SrZrBi2O8 [C2/m] by SevenNet-l3i5 (machine-learned potential) (remark: without LO-TO splitting) => top optical phonon 669 cm-1